* Cu₂EuGa₃ (P6/mmm): DFT-r2SCAN interband imaginary permittivity ε″ at 0.5 eV 119, interband imaginary permittivity ε″ at 0.75 eV 43, interband imaginary permittivity ε″ at 1 eV 25, interband imaginary permittivity ε″ at 1.25 eV 25, interband imaginary permittivity ε″ at 1.5 eV 30, interband imaginary permittivity ε″ at 2 eV 25
* YScMg2 (Fm-3m): DFT-r2SCAN interband imaginary permittivity ε″ at 0.5 eV 39, interband imaginary permittivity ε″ at 0.75 eV 19, interband imaginary permittivity ε″ at 1 eV 15, interband imaginary permittivity ε″ at 1.25 eV 18, interband imaginary permittivity ε″ at 1.5 eV 23, interband imaginary permittivity ε″ at 2 eV 14
* Pd₂ScY₃ (Immm): DFT-r2SCAN interband imaginary permittivity ε″ at 0.5 eV 49, interband imaginary permittivity ε″ at 0.75 eV 34, interband imaginary permittivity ε″ at 1 eV 24, interband imaginary permittivity ε″ at 1.25 eV 27, interband imaginary permittivity ε″ at 1.5 eV 24, interband imaginary permittivity ε″ at 2 eV 13
* La3B4 (Immm): DFT-r2SCAN interband imaginary permittivity ε″ at 3 eV 9.6, interband imaginary permittivity ε″ at 5 eV 5.7
* Zr4Ni3Rh (Pmm2): DFT-r2SCAN interband imaginary permittivity ε″ at 3 eV 17, interband imaginary permittivity ε″ at 5 eV 10
* In₃Ni₅RhSn₃ (Pmm2): DFT-r2SCAN interband imaginary permittivity ε″ at 0.5 eV 35, interband imaginary permittivity ε″ at 0.75 eV 25, interband imaginary permittivity ε″ at 1 eV 28, interband imaginary permittivity ε″ at 1.25 eV 32, interband imaginary permittivity ε″ at 1.5 eV 24, interband imaginary permittivity ε″ at 2 eV 12
* AlGa₂MgSr (I4̄m2): DFT-r2SCAN interband imaginary permittivity ε″ at 3 eV 19, interband imaginary permittivity ε″ at 5 eV 4.7
* Cu₇Rh (Fm3̄m): DFT-r2SCAN interband imaginary permittivity ε″ at 0.5 eV 55, interband imaginary permittivity ε″ at 0.75 eV 41, interband imaginary permittivity ε″ at 1 eV 50, interband imaginary permittivity ε″ at 1.25 eV 43, interband imaginary permittivity ε″ at 1.5 eV 35, interband imaginary permittivity ε″ at 2 eV 22
* BaPd2As2 (I4/mmm): DFT-r2SCAN interband imaginary permittivity ε″ at 0.5 eV 30, interband imaginary permittivity ε″ at 0.75 eV 24, interband imaginary permittivity ε″ at 1 eV 16, interband imaginary permittivity ε″ at 1.25 eV 13, interband imaginary permittivity ε″ at 1.5 eV 13, interband imaginary permittivity ε″ at 2 eV 9.9
* Cu₂Ge₄HfTa (P4mm): DFT-r2SCAN interband imaginary permittivity ε″ at 3 eV 18, interband imaginary permittivity ε″ at 5 eV 13
* BaP₂Pd₈ (C2/m): DFT-r2SCAN interband imaginary permittivity ε″ at 3 eV 12, interband imaginary permittivity ε″ at 5 eV 4.5
* Zr5Ru (P4/mmm): DFT-r2SCAN interband imaginary permittivity ε″ at 3 eV 16, interband imaginary permittivity ε″ at 5 eV 9.5
* AgMgScY (P4mm): DFT-r2SCAN interband imaginary permittivity ε″ at 0.5 eV 64, interband imaginary permittivity ε″ at 0.75 eV 39, interband imaginary permittivity ε″ at 1 eV 27, interband imaginary permittivity ε″ at 1.25 eV 18, interband imaginary permittivity ε″ at 1.5 eV 15, interband imaginary permittivity ε″ at 2 eV 14
* CsNa₂Te₂ (P2₁/m): r2SCAN+rVV10 interband imaginary permittivity ε″ at 3 eV 2.2, interband imaginary permittivity ε″ at 5 eV 6.5
* Au₂Pt₂Zn₃ (C2/m): DFT-r2SCAN interband imaginary permittivity ε″ at 3 eV 11, interband imaginary permittivity ε″ at 5 eV 5.9
* AsSbU (P4/nmm): DFT-r2SCAN interband imaginary permittivity ε″ at 0.5 eV 52, interband imaginary permittivity ε″ at 0.75 eV 48, interband imaginary permittivity ε″ at 1 eV 32, interband imaginary permittivity ε″ at 1.25 eV 28, interband imaginary permittivity ε″ at 1.5 eV 23, interband imaginary permittivity ε″ at 2 eV 19